Calculated properties

r²SCAN predicts that YScMo2 (P4mm) has a distance between nearest molybdenum atoms of 2.67 Å, a closest Sc–Mo contact distance of 2.89 Å and a closest Y–Mo contact distance of 3.08 Å. r2SCAN+rVV10 predicts that tetragonal C8H24MnN2Se10Sn4 (I-4, tetragonal) has an average electron effective mass of 0.62 mₑ.